r2SCAN with HSE06 band edges run on MgAl2TiO6 (R3), interstitial H, in the growth that favours it most finished: defect formation energy at mid-gap = 0.85 eV
r2SCAN run on FeSi-type RuSi (P213), (100) surface, ending in Ru over Si finished: work function φ = 4.62 eV
r2SCAN run on FeCrP (Pnma, orthorhombic) finished: shortest Fe–P bond length = 2.19 Å, shortest Cr–P bond length = 2.46 Å
r2SCAN with HSE06 band edges run on antipolar orthorhombic HfO2, Hf vacancy defect (v_Hf) finished: trap level Et − Ev (+3/+1) = 0.97 eV, trap depth Ec − Et (+3/+1) = 5.00 eV, trap level Et − Ev (+1/0) = 1.08 eV, donor ionization energy (+1/0) = 4.89 eV, acceptor ionization energy (0/-1) = 1.41 eV, trap depth Ec − Et (0/-1) = 4.56 eV
r2SCAN+rVV10 run on Hg4Te3Se (Pmn21), (110) surface, ending in HgSe over HgTe finished: E_surf = 0.23 J m-2
r2SCAN on a learned potential's paths run on Ga2Ca3O6 (I4/mmm, tetragonal), Ca hopping between interstitial positions, ion charge: 2, path: the easiest finished: activation energy for migration = 0.52 eV
r2SCAN with HSE06 band edges run on CuLaTeS (P2_1/c, monoclinic), H in an interstitial position (H_i) finished: trap level Et − Ev (+1/0) = 0.38 eV, donor ionization energy (+1/0) = 0.68 eV, acceptor ionization energy (0/-1) = 0.62 eV, trap depth Ec − Et (0/-1) = 0.44 eV
r2SCAN with HSE06 band edges run on La(CO3)F (P-62m), O vacancy, site 3g at 0.42 0 0.5 (remark: The perfect crystal gains by a distortion that a defect or a carrier set off in another calculation, so it is probably unstable at 0 K, and these numbers are for the undistorted form) finished: zero-phonon transition energy for electron capture by the q = +1 defect = 4.07 eV, lattice relaxation energy for electron capture by the +1 charge state = 1.83 eV, average vibrational quantum for electron capture by a centre of charge +1 = 96 meV, classical energy barrier to non-radiative electron capture by the defect in charge state +1 = 0.68 eV, vertical emission energy for radiative electron capture by the +1 state = 2.24 eV, PL FWHM (300 K, electron capture, initial charge +1) = 1.01 eV
HSE06 run on ZrNF (P2_1/c, monoclinic), (100) slab, top layer F, then Zr, from the bulk band edges finished: E_vac − E_VBM = 8.57 eV
HSE06 run on Sn0.738Ge0.262O2 (P4_2/mnm, tetragonal), randomly mixed alloy finished: calculated energy gap including spin-orbit interaction = 2.88 eV, calculated bowing constant of the band gap = 1.06 eV
r2SCAN run on Ag3Sb (Pmm2, orthorhombic), (010) slab, top layer half a layer of AgSb, then 2 Ag finished: E_surf = 0.62 J m-2
r2SCAN with HSE06 band edges run on BaGa(BO3)F2 (P63/m), S on F's site (remark: further charges may be stable) finished: trap level Et − Ev (+3/+1) = 1.48 eV, trap depth Ec − Et (+3/+1) = 5.73 eV, trap level Et − Ev (+1/0) = 2.17 eV, donor ionization energy (+1/0) = 5.04 eV, acceptor ionization energy (0/-1) = 3.09 eV, trap depth Ec − Et (0/-1) = 4.12 eV
r2SCAN run on Ge7Si25 (P1), (110) surface, ending in Ge4Si4 over Ge2Si6, from the bulk band edges finished: CBM depth below vacuum = 4.21 eV
r2SCAN run on C15 ZrZn2 (Fd-3m), (110) surface, ending in half a plane of Zn over ZrZn finished: direction-averaged surface stress (tensile positive) = 1.1 N/m
r2SCAN+rVV10 with HSE06 band edges run on ordered Cd0.2Zn0.8Te0.8Se0.2 (Imm2, orthorhombic), Cd-on-Zn antisite defect (Cd_Zn), defect at 4d (0, 0.2, 0.03), synthesis conditions under which it forms most readily finished: defect formation energy of the 0 charge state for EF at the valence band edge = 0.10 eV
r2SCAN run on Ga4Ba3Si2 (C2/m, monoclinic), (20-1) slab, top layer Ga, then Ba finished: E_surf = 0.86 J m-2